Simulation summary

Calculations on TlPS₃ (Immm) with GGA-PBEsol yield a strong-absorption onset (α = 10 μm⁻¹) of 2.529 eV, a reflectivity R(λ = 589 nm) of 28.22 %, an index of refraction at 589 nm of 3.252, an extinction coefficient at 589 nm of 0.210, an index of refraction at 193 nm of 2.013 and an extinction coefficient at 193 nm of 1.648.
Calculations on ordered CaZr₀.₅Ti₀.₅O₃ (P4/mmm) with HSE yield a strong-absorption onset (α = 10 μm⁻¹) of 4.723 eV, a reflectivity R(λ = 589 nm) of 12.84 %, an index of refraction at 589 nm of 2.117, an extinction coefficient at 589 nm of 0.000, an index of refraction at 193 nm of 2.001 and an extinction coefficient at 193 nm of 0.675.
With HSE, we obtain for SrBi₂HfO₆ (R3) a strong-absorption onset (α = 10 μm⁻¹) of 4.451 eV, a reflectivity R(λ = 589 nm) of 13.42 %, an index of refraction at 589 nm of 2.156, an extinction coefficient at 589 nm of 0.000, an index of refraction at 193 nm of 2.730 and an extinction coefficient at 193 nm of 1.112.
With SCAN0, we obtain for MgCdZnSe₃ (P6₃mc) (external pressure of 3 GPa) a strong-absorption onset (α = 10 μm⁻¹) of 4.451 eV, a reflectivity R(λ = 589 nm) of 15.15 %, an index of refraction at 589 nm of 2.274, an extinction coefficient at 589 nm of 0.000, an index of refraction at 193 nm of 2.903 and an extinction coefficient at 193 nm of 1.186.
Calculations on La2ScAlO6 (R-3) with TASK yield a strong-absorption onset (α = 10 μm⁻¹) of 5.813 eV, a reflectivity R(λ = 589 nm) of 11.49 %, an index of refraction at 589 nm of 2.025, an extinction coefficient at 589 nm of 0.000, an index of refraction at 193 nm of 2.603 and an extinction coefficient at 193 nm of 0.742.
Calculations on Ga5H9 (I4mm) (at 2 GPa) with evGW0@r2SCAN yield a strong-absorption onset (α = 10 μm⁻¹) of 4.561 eV, a reflectivity R(λ = 589 nm) of 13.78 %, an index of refraction at 589 nm of 2.181, an extinction coefficient at 589 nm of 0.000, an index of refraction at 193 nm of 2.547 and an extinction coefficient at 193 nm of 1.821.
With mBJ, we obtain for Hg₂BiSbO₆ (R-3) a strong-absorption onset (α = 10 μm⁻¹) of 2.962 eV, a reflectivity R(λ = 589 nm) of 16.26 %, an index of refraction at 589 nm of 2.352, an extinction coefficient at 589 nm of 0.000, an index of refraction at 193 nm of 1.969 and an extinction coefficient at 193 nm of 0.948.
With HSE, we obtain for SrPbGeSe₄ (Ama2) (+3.6% shear deformation between [100] and [010]) a strong-absorption onset (α = 10 μm⁻¹) of 2.722 eV, a reflectivity R(λ = 589 nm) of 26.02 %, an index of refraction at 589 nm of 3.082, an extinction coefficient at 589 nm of 0.000, an index of refraction at 193 nm of 1.989 and an extinction coefficient at 193 nm of 1.972.
With DD-RSH-CAM, we obtain for InNbF₈ (Amm2) a strong-absorption onset (α = 10 μm⁻¹) of 10.43 eV, a reflectivity R(λ = 589 nm) of 3.847 %, an index of refraction at 589 nm of 1.488, an extinction coefficient at 589 nm of 0.000, an index of refraction at 193 nm of 1.562 and an extinction coefficient at 193 nm of 0.000.
Calculations on ZrSeTe (I212121) (+1% uniaxial strain along [010], other dimensions held) with M06-2X yield a strong-absorption onset (α = 10 μm⁻¹) of 4.255 eV, a reflectivity R(λ = 589 nm) of 15.87 %, an index of refraction at 589 nm of 2.324, an extinction coefficient at 589 nm of 0.000, an index of refraction at 193 nm of 2.162 and an extinction coefficient at 193 nm of 1.650.
In experiments on GeTe (R3m), the refractive index is 6 (polycrystal, 298 K, zero-frequency limit, electronic part only). Calculations on cubic GeTe (Fm-3m) with TASK yield a strong-absorption onset (α = 10 μm⁻¹) of 0.508 eV, a reflectivity R(λ = 589 nm) of 77.52 %, an index of refraction at 589 nm of 3.231, an extinction coefficient at 589 nm of 6.292, an index of refraction at 193 nm of 0.554 and an extinction coefficient at 193 nm of 0.960.
With SCAN, we obtain for Pb₂HgO₂Cl₂ (C2/m) a strong-absorption onset (α = 10 μm⁻¹) of 3.429 eV, a reflectivity R(λ = 589 nm) of 17.30 %, an index of refraction at 589 nm of 2.424, an extinction coefficient at 589 nm of 0.000, an index of refraction at 193 nm of 2.240 and an extinction coefficient at 193 nm of 1.350.
Calculations on CBrN (I4mm) (external pressure of 2 GPa) with rMGGAC yield a strong-absorption onset (α = 10 μm⁻¹) of 6.589 eV, a reflectivity R(λ = 589 nm) of 7.008 %, an index of refraction at 589 nm of 1.720, an extinction coefficient at 589 nm of 0.000, an index of refraction at 193 nm of 2.537 and an extinction coefficient at 193 nm of 0.045.
Calculations on ordered Hf₀.₅Zr₀.₅GeO₄ (P-42m) with mBJ yield a strong-absorption onset (α = 10 μm⁻¹) of 5.254 eV, a reflectivity R(λ = 589 nm) of 12.23 %, an index of refraction at 589 nm of 2.075, an extinction coefficient at 589 nm of 0.000, an index of refraction at 193 nm of 2.620 and an extinction coefficient at 193 nm of 0.478.
Calculations on Al₄B₂N₂As₃P (P1) with evGW0@r2SCAN yield a strong-absorption onset (α = 10 μm⁻¹) of 3.255 eV, a reflectivity R(λ = 589 nm) of 25.85 %, an index of refraction at 589 nm of 3.068, an extinction coefficient at 589 nm of 0.046, an index of refraction at 193 nm of 2.668 and an extinction coefficient at 193 nm of 2.636.
Calculations on Sc2Al3InN6 (P1) (on the lattice of Ga2Al3InN6) with HSE yield a strong-absorption onset (α = 10 μm⁻¹) of 4.821 eV, a reflectivity R(λ = 589 nm) of 16.87 %, an index of refraction at 589 nm of 2.394, an extinction coefficient at 589 nm of 0.000, an index of refraction at 193 nm of 3.072 and an extinction coefficient at 193 nm of 1.576.